Calculated properties

[SevenNet-0 (machine-learned potential)] LaYAl2O6 (space group P-3m1): lowest optical phonon frequency at Γ (imaginary shown as negative) = 98.05 cm^-1
[DFT (PBEsol)] ordered Hf0.5Zr0.5NBr, free-standing 2D crystal, +6% uniaxial strain in its plane, at right angles to a shortest lattice vector, other dimensions held: valence band maximum below the vacuum level = 6.4 eV